| Crystal | Space group | Case | Method | Remark | Result |
|---|---|---|---|---|---|
| RuNiSi | P3m1 | - | DFT-PBEsol | - | density of states within about 0.4 eV of the Fermi level 0.603 states/eV per atom; shear modulus (Hill average) 66.85 GPa; Young's modulus (Hill average) 184.6 GPa; elastic constant C11 399.9 GPa; elastic constant C12 239.1 GPa; elastic constant C13 163.0 GPa |
| AlCaInMg₅ | C2/c | - | DFT-PBEsol | doubtful | density of states within about 0.4 eV of the Fermi level 0.357 states/eV per atom |
| Ca₄Ni | R-3m | - | HSE12s | - | density of states within about 0.4 eV of the Fermi level 0.621 states/eV per atom |
| ZrNiCuAl | P-3m1 | Hg substituting for Al (next to 6 Ni), 1 in 8 | WC | - | density of states within about 0.4 eV of the Fermi level 0.582 states/eV per atom |
| Zr2Si | P-62m | - | DFT-r2SCAN | - | density of states within about 0.4 eV of the Fermi level 0.689 states/eV per atom; shear modulus (Hill average) 76.47 GPa; Young's modulus (Hill average) 191.9 GPa; elastic constant C11 234.2 GPa; elastic constant C12 79.48 GPa; elastic constant C13 90.17 GPa |
| SnTiZr₂ | P4/mmm | zirconium-site hafnium, substituted fraction x = 1/16 | r2SCAN+SOC | - | density of states within about 0.4 eV of the Fermi level 1.192 states/eV per atom |
| C₄Hf₃Zr | Pm-3m | - | DFT-r2SCAN | doubtful: the k-mesh, or the interpolation on it, may be too coarse | density of states within about 0.4 eV of the Fermi level 0.097 states/eV per atom |
| AgCuGe₂Sr | I-4m2 | neutral silver self-interstitial, supercell of 25 atoms | OFR2 | - | density of states within about 0.4 eV of the Fermi level 0.310 states/eV per atom |
| B2 PdAl | Pm-3m | Cu substituting for Al, 1 in 16 | DFT-HSE06 | - | density of states within about 0.4 eV of the Fermi level 0.265 states/eV per atom |
| Co₄FeZr | F-43m | neutral iron-on-cobalt antisite, supercell of 24 atoms | DFT-HSE06 | - | density of states within about 0.4 eV of the Fermi level 0.315 states/eV per atom; spin polarisation near the Fermi level 8.71 %; net spin moment of the cell 39.06 μB; largest spin moment on one atom 3.306 μB |
| Al₁₂W | Im-3 | - | AM05 | - | density of states within about 0.4 eV of the Fermi level 0.334 states/eV per atom |
| Fe₅La₃O₁₂ garnet | - | lanthanum-site calcium, substituted fraction x = 1/12 | DFT-PBEsol | doubtful: the cell isn't fully relaxed | density of states within about 0.4 eV of the Fermi level 0.425 states/eV per atom; spin polarisation near the Fermi level -88.43 %; net spin moment of the cell 69 μB; largest spin moment on one atom 3.374 μB |
| IrNb | P4/mmm | niobium-site chromium, substituted fraction x = 1/16 | DFT-PBEsol | - | density of states within about 0.4 eV of the Fermi level 0.782 states/eV per atom |
| Co₅Pd₂Pt₃ | P4/mmm | cobalt-site iron (next to 4 Co and 8 Pt), doped with 4% iron | DFT-PBEsol | - | density of states within about 0.4 eV of the Fermi level 1.191 states/eV per atom; spin polarisation near the Fermi level -60.58 %; net spin moment of the cell 56.69 μB; largest spin moment on one atom 2.952 μB |
| NbCo4Ag | F-43m | - | HISS | - | density of states within about 0.4 eV of the Fermi level 0.420 states/eV per atom; spin polarisation near the Fermi level -17.28 %; largest spin moment on one atom 1.909 μB |
| Se₄Ti₅ | I4/m | titanium-site lanthanum (7-fold site), doped with 10% lanthanum | DFT-r2SCAN | - | density of states within about 0.4 eV of the Fermi level 0.707 states/eV per atom |